Calculated properties

When Zr<sub>3</sub>Pd<sub>4</sub> (space group R-3, no. 148) is calculated with BEEF-vdW, the DOS within ~0.4 eV of E<sub>F</sub> is 0.893 states/eV per atom.

When a magnesium substitutional on zirconium (7-fold site) in Zr<sub>5</sub>Te<sub>4</sub> (space group I4/m, no. 87) (1 of 15 replaced) is calculated with HSE03, the DOS within ~0.4 eV of E<sub>F</sub> is 0.555 states/eV per atom.